Calculated properties

According to TM, rhombohedral Ag3Mg3Pt2 (R-3m, rhombohedral) (superlattice with a 1 + 1 repeat) has a reflectance R at λ = 589 nm of 60.18 %, a n at 589 nm of 2.087, an extinction coefficient κ (λ = 589 nm) of 3.381, a n at 193 nm of 1.080 and an extinction coefficient κ (λ = 193 nm) of 1.459.

At the r2SCAN level, orthorhombic CoNiTa4 (Cmmm, orthorhombic) (superlattice with a 2 + 2 repeat) shows a reflectance R at λ = 589 nm of 58.05 %, a n at 589 nm of 3.410, an extinction coefficient κ (λ = 589 nm) of 3.615, a n at 193 nm of 1.712 and an extinction coefficient κ (λ = 193 nm) of 2.526.

At the r2SCAN level, NbVCr4 (F-43m) (1 + 1 superlattice) shows a reflectance R at λ = 589 nm of 66.86 %, a n at 193 nm of 0.933 and an extinction coefficient κ (λ = 193 nm) of 2.736.

According to r2SCAN, monoclinic CoMo4NiRh2 (P2_1/m, monoclinic) (superlattice with a 2 + 2 repeat) has a reflectance R at λ = 589 nm of 62.51 %, a n at 589 nm of 4.561, an extinction coefficient κ (λ = 589 nm) of 4.212, a n at 193 nm of 1.034 and an extinction coefficient κ (λ = 193 nm) of 2.752.

According to PBEsol, tetragonal CeS4Zr (P4/mmm, tetragonal) (superlattice with a 1 + 1 repeat) has a reflectance R at λ = 589 nm of 43.51 %, a n at 589 nm of 2.984, an extinction coefficient κ (λ = 589 nm) of 2.293, a n at 193 nm of 2.047 and an extinction coefficient κ (λ = 193 nm) of 1.902.

According to BEEF-vdW, tetragonal NNbTaZr (P4mm, tetragonal) (superlattice with a 1 + 1 repeat) has a reflectance R at λ = 589 nm of 57.80 %, a n at 589 nm of 2.647, an extinction coefficient κ (λ = 589 nm) of 3.433, a n at 193 nm of 1.586 and an extinction coefficient κ (λ = 193 nm) of 2.307.

According to rMS-RPBEl, tetragonal FeRuSi4 (P4/mmm, tetragonal) (superlattice with a 1 + 1 repeat) has a reflectance R at λ = 589 nm of 43.05 %, a n at 589 nm of 3.942, an extinction coefficient κ (λ = 589 nm) of 1.807, a n at 193 nm of 2.529 and an extinction coefficient κ (λ = 193 nm) of 2.994.

According to r2SCAN, hexagonal TeTi (P-6m2, hexagonal) has a reflectance R at λ = 589 nm of 45.02 %, a n at 589 nm of 3.444, an extinction coefficient κ (λ = 589 nm) of 2.304, a n at 193 nm of 1.704 and an extinction coefficient κ (λ = 193 nm) of 1.927.